## reaction (CH3)2NNH2* → N(CH3)2* + NH2* on Ir(111) precovered with 1.9 (EtCp) per nm², in-plane cell area 1.61 nm²
r2SCAN+rVV10//rev-vdW-DF2 results
remark: the same calculation in rev-vdW-DF2 missed its lab check on clean surfaces' barriers; the clean surface's cell may differ in width
energy of the transition state less that on the clean surface, both relative to the gas: 0.65 eV

## fluorinated hexagonal (wurtzite) ZnO(10-10) with a surface F density of 11.9 nm⁻², surface Zn atom (bonded to 2 F and O, and to Cl of the adsorbate; 1.2 Å below the adsorbate-free surface's top heavy atom) beside reacted TaCl5 (split into Cl4Ta (on F, O and Zn) and Cl (on Zn)), surface concentration Γ = 0.75 nm⁻²
PBEsol ΔSCF on r2SCAN+rVV10 geometries results
remark: its lab check passed, but had no case like this; the surface is metastable, as it has a lower form; other products may be lower
core-level Zn 2p3/2 binding-energy shift (relative to the substrate's own line): 0.43 eV

## Ni (Fm-3m), (111) surface, unreconstructed
LDA on rescaled PBEsol geometries results
remark: not checked against measurements
work function: 5.50 eV
observed: work function 5.35 eV (fcc, single crystal, (111) face, photoemission)

## beta-Si3N4 (P63/m), S on N's site, 2c (on the threefold axis) N site, charge -1, no free-carrier scattering, averaged over directions
PBEsol (partly with r2SCAN force constants) + T-matrix and Boltzmann transport results
remark: the same calculation in r2SCAN missed its lab check on dopants that give free carriers; the defect's scattering is probably a little low; this method makes the pure crystal's conductivity far too high; a defect's relative effect may be much too large
threshold defect concentration (lowering the lattice thermal conductivity at 300 K by 10%): 7e+18 cm⁻³
threshold defect concentration (lowering the lattice thermal conductivity at 300 K by 50%): 1.1e+20 cm⁻³

## MgZnO2 (#26), Gd_Zn center, ordered alloy, elemental reference states for all atomic chemical potentials
r2SCAN with HSE06 band edges results
remark: the guest's 4f shell is frozen; not checked against measurements
formation energy with Fermi level in mid gap: -4.32 eV
most stable charge with Fermi level in mid gap: 1 e

## gaseous MeCp, name: methylcyclopentadienyl radical
binary-encounter-Bethe (BEB) theory on Hartree-Fock orbitals with an ωB97M-V threshold results
remark: not checked against measurements; its ionization threshold is unsure
total electron-impact ionization cross section at 10 eV: 0.565 Å²
total electron-impact ionization cross section at 12 eV: 1.19 Å²

## single W adatom on Zr-substituted Ta(110) (Zr in 1/4 of the top layer)
DFT-PBEsol results
remark: not checked against measurements; the added element's arrangement is assumed
hopping diffusion barrier in the easiest direction: 1.605 eV
barrier for exchange with a surface atom: 2.162 eV

## α-Al2O3, N_O–Hf_Al, charge -1, spin 1/2, about C1 symmetry, nucleus: N with 3 Al at 1.82 to 1.92 Å and 1 Hf at 2.05 Å, part of the defect, 2.05 Å from the atom with the most spin
DFT-HSE06 results
isotropic ¹⁴N hyperfine coupling a: -1.03 MHz
axial ¹⁴N hyperfine coupling b (A∥ = a + 2b): 0.31 MHz
quadrupole coupling eQVzz/h of ¹⁴N: -1.32 MHz
field-gradient asymmetry η: 0.36
net spin on the atom (in its Voronoi cell): 0.000 electrons
net s spin on the atom (in its PAW sphere): -0.001 electrons

## amorphous Ta2O5 with 4.7 OH per nm², C atom (in C6H17HfN2O; bonded to 3 H and C; one of 2 alike) of the adsorbed product of the step O-Hf(NEtMe)3* + H2O → O-Hf(NEtMe)2(OH)* + HNEtMe (earlier: Hf(NEtMe)4 binds at O-H and loses NEtMe as HNEtMe), coverage 0.79 per nm²
r2SCAN ΔSCF on r2SCAN+rVV10 geometries results
remark: its lab check passed, but had no case like this; one small patch, and a learned potential made the glass; the surface is metastable, as it has a lower form; the product may have lower forms
core-level C 1s binding energy (from the vacuum level of the adsorbate-free surface, calibrated to one measured line): 289.34 eV

## zinc-blende GaP (F-43m), Sb on Ga's site, charge -1, spin 1/2, about C3v symmetry, nucleus: P with 3 Ga at 2.32 to 2.35 Å and 1 Sb at 2.59 Å, 2.59 Å from the atom with the most spin, mean of 3 alike
DD-PBE0 on HSE06 geometries results
remark: the isotropic part lacks core polarization
isotropic ³¹P hyperfine coupling a: 4.26 MHz
axial ³¹P hyperfine coupling b (A∥ = a + 2b): 17.5 MHz

## deposition reaction Ni(CO)4 + 2 SiH3Cl → NiSi + SiH2Cl2 + 4 CO + 2 H2 (solid NiSi, all other species gaseous)
rev-vdW-DF2 results
remark: this method missed its lab check, putting depositions too far uphill
electronic reaction energy: 1.56 eV
reaction free energy with each gas at 1 bar (200 °C): -1.07 eV
reaction free energy with each gas at 1 bar (300 °C): -1.57 eV
reaction free energy with each gas at 1 bar (400 °C): -2.06 eV

## Mg substituting for Cu at the (112)[1-10] symmetric tilt grain boundary in θ-CuAl2, one solute atom per 0.83 nm²
DFT-r2SCAN results
remark: not checked against measurements
segregation energy from a substitutional site in bulk CuAl2 (negative if bound) (most stable site): -1.01 eV